(100) tetragonal Fe$_{13}$Ir$_3$ surface [P4/mmm] / r2SCAN / surface energy γ: 2.7 J m-2